According to PBEsol+SOC, AuPd2Pt (space group P4/mmm) (at the lattice parameters of PtPd2Cu) has a D(E) averaged from about 0.2 eV below to about 0.2 eV above EF of 1.084 states/eV per atom and an average electron speed at the Fermi level of 3.491 10⁵ m/s.
According to hybrid DFT (HSE06), AlSrSi (space group I41md) has a computed energy band gap of 0.00 eV. When AlSrSi (phase not stated) is measured, the band gap is 0 eV (a metal, no gap).
At the r2SCANh level, low-pressure Mg3BN3 (biaxially strained by -0.75% in the (0001) plane) shows a computed smallest valence-to-conduction band gap at the same k-point of 2.603 eV, an E_strain of 1.022 meV/atom and a direction-averaged in-plane stress σip (positive for tension) of -1.796 GPa.
At the PET-OMat-S (machine-learned potential) level, IrRuSrSi2 (space group I-4m2) shows a volume of 18.2 Å3/atom.